When an O atom (bonded to 2 In and 1 Ga; to 2 In, 1 Ga and 1 Zn without the defect; 3.18 Å from the defect) at interstitial H (charge -1; as a hydroxyl; nearest metals Ga at 2.5 Å, Zn at 2.5 Å, Ga at 2.6 Å, In at 3.0 Å and Zn at 3.4 Å) in amorphous 1:3:2 indium-gallium-zinc oxide is calculated with HSE06 on r2SCAN geometries (remark: such values missed their lab check; a learned potential made the glass; metals trap two of the electrons, and in HSE06 such forms are almost never as stable as charge +1), the oxygen-17 quadrupolar coupling C_Q is 5.40 MHz. We ran HSE06 on r2SCAN geometries on an O atom (bonded to 2 In, 1 Ga and 1 Zn; 3.23 Å from the defect) at an O vacancy holding one H (charge +1; as H on metal; the missing O was bonded to 3 Ga and 1 Zn; nearest metals Ga at 2.1 Å, Zn at 2.2 Å, Ga at 2.4 Å, Ga at 2.5 Å and Ga at 3.1 Å) in low-density amorphous InGaZnO4 (5.53 g/cm³) (remark: such values missed their lab check; a learned potential made the glass; the structure isn't a minimum in HSE06) and found that its oxygen-17 quadrupolar coupling C_Q is 3.72 MHz. When an O atom (bonded to 3 Ga; 3.52 Å from the defect) at interstitial H (charge -1; as a hydroxyl; nearest metals Ga at 2.3 Å, In at 2.5 Å, In at 2.7 Å, In at 2.9 Å and Zn at 3.2 Å) in amorphous In-Ga-Zn oxide (In:Ga:Zn = 2:2:1) is calculated with LAK on r2SCAN geometries (remark: such values missed their lab check; a learned potential made the glass; metals trap two of the electrons, and in HSE06 such forms are almost never as stable as charge +1), the oxygen-17 quadrupolar coupling C_Q is 5.29 MHz. When an O atom (bonded to 3 In and 1 Ga; 3.00 Å from the defect) at an O vacancy (charge 0; the missing O was bonded to 2 In and 2 Ga; nearest metals Ga at 1.5 Å, Ga at 1.7 Å, In at 2.3 Å, In at 2.4 Å and Ga at 3.4 Å) in amorphous 4:1:1 indium-gallium-zinc oxide is calculated with HSE06 on r2SCAN geometries (remark: such values missed their lab check; a learned potential made the glass; the structure isn't a minimum in HSE06), the oxygen-17 quadrupolar coupling C_Q is 2.28 MHz. When an O atom (bonded to 3 In and 1 Ga at 1.90 to 2.38 Å) in amorphous 3:2:1 indium-gallium-zinc oxide (defect-free, quenched sample 2) is calculated with DFT (r2SCAN) (remark: such values missed their lab check; a learned potential made the glass), the oxygen-17 quadrupolar coupling C_Q is -3.25 MHz and the quadrupolar asymmetry parameter ηQ is 0.25. We ran HSE06 on r2SCAN geometries on an O atom (bonded to 3 Ga; 2.92 Å from the defect) at interstitial H (charge +1; as a hydroxyl; nearest metals Ga at 2.5 Å, Ga at 2.5 Å, Ga at 2.7 Å, Ga at 2.7 Å and Ga at 2.8 Å) in amorphous 1:4:1 indium-gallium-zinc oxide (remark: such values missed their lab check; a learned potential made the glass) and found that its oxygen-17 quadrupolar coupling C_Q is 6.01 MHz. When an O atom (bonded to 2 In and 2 Zn; 3.25 Å from the defect) at an O vacancy holding one H (charge +1; as H on metal; the missing O was bonded to 2 In and 2 Zn; nearest metals Zn at 2.0 Å, Zn at 2.1 Å, In at 2.1 Å, In at 2.4 Å and Zn at 3.4 Å) in amorphous indium zinc oxide with an atomic In:Zn ratio of 1:2 is calculated with HSE06 on r2SCAN geometries (remark: such values missed their lab check; a learned potential made the glass), the oxygen-17 quadrupolar coupling C_Q is -1.43 MHz. We ran LAK on r2SCAN geometries on an O atom (bonded to 2 In and 1 Zn; 3.62 Å from the defect) at interstitial H (charge +1; as a hydroxyl; nearest metals Ga at 2.4 Å, Zn at 2.4 Å, Zn at 2.6 Å, Ga at 3.2 Å and Zn at 3.4 Å) in amorphous 1:3:6 indium-gallium-zinc oxide (remark: such values missed their lab check; a learned potential made the glass) and found that its oxygen-17 quadrupolar coupling C_Q is 5.44 MHz. When an O atom (bonded to 2 Ga and 1 Zn; to 1 In, 1 Ga and 1 Zn without the defect; 3.64 Å from the defect) at an O vacancy (charge 0; the missing O was bonded to 1 In and 3 Ga; nearest metals In at 1.8 Å, Ga at 2.0 Å, Ga at 2.3 Å, Ga at 2.3 Å and Zn at 3.5 Å) in amorphous In-Ga-Zn oxide (In:Ga:Zn = 2:3:1) is calculated with HSE06 on r2SCAN geometries (remark: such values missed their lab check; a learned potential made the glass), the oxygen-17 quadrupolar coupling C_Q is 5.17 MHz. We ran DFT (r2SCAN) on an O atom (bonded to 2 In and 2 Ga; 2.98 Å from the defect) at an O vacancy holding one H (charge +1; as H on metal; the missing O was bonded to 3 In and 1 Ga; nearest metals Ga at 1.8 Å, In at 2.3 Å, In at 2.4 Å, Ga at 3.2 Å and In at 3.3 Å) in amorphous indium gallium oxide with an atomic In:Ga ratio of 1:1 (remark: such values missed their lab check; a learned potential made the glass) and found that its oxygen-17 quadrupolar coupling C_Q is -1.80 MHz and its quadrupolar asymmetry parameter ηQ is 0.24. We ran HSE06 on r2SCAN geometries on an O atom (bonded to 2 In and 1 Zn at 1.92 to 2.06 Å) in amorphous 2:1:3 indium-gallium-zinc oxide (defect-free, quenched sample 1) (remark: such values missed their lab check; a learned potential made the glass) and found that its oxygen-17 quadrupolar coupling C_Q is 5.37 MHz. We ran DFT (r2SCAN) on an O atom (bonded to 1 In, 1 Ga and 1 Zn at 1.82 to 2.11 Å) in amorphous In-Ga-Zn oxide (In:Ga:Zn = 4:2:3) (defect-free, quenched sample 5) (remark: such values missed their lab check; a learned potential made the glass) and found that its oxygen-17 quadrupolar coupling C_Q is 6.12 MHz and its quadrupolar asymmetry parameter ηQ is 0.11.